Simulation summary

crystal & system & method & remark & result \\
\hline
splitting of adsorbed HCO into adsorbed CO and one hydrogen adatom on the silicon-terminated (210) face of HfSi (axis lengths b < c < a) & - & rev-vdW-DF2 & not checked against measurements & ΔE$_{rxn}$ (species adsorbed separately) 0.21 eV \\
reaction Al(acac)(CH3)* → Al(CH3)* + acac* on Al/Cu-terminated θ-CuAl2(101) & acac: acetylacetonate & rev-vdW-DF2 & this method puts whole depositions too far uphill & ΔE$_{rxn}$ (species adsorbed separately) 0.80 eV \\
Mo(110), with half a layer of O in threefold hollows (2×1) & etch step *Mo + *OH + HBr(g) → *Mo-Br + H2O(g) (HBr turning OH into H2O; once the site has reacted with 1 HBr), 1.12 nm² cell & rev-vdW-DF2//r²SCAN+rVV10 & not checked against measurements; other bonds change too & ΔE (separated reactants → separated products, best site) -0.80 eV \\
decomposition of adsorbed cyclo[CH(O)CHCH$_2$CH$_2$CHCH] to adsorbed 1,3-cyclohexadiene and adsorbed O on Rh(100) & chd: 1,3-cyclohexadiene & rev-vdW-DF2 & not checked against measurements & ΔE$_{rxn}$ (species adsorbed separately) -0.63 eV \\